First-principles data

chalcopyrite GeP₂Zn [I-42d, tetragonal] by mBJ -> mean electron mass 0.40 m_e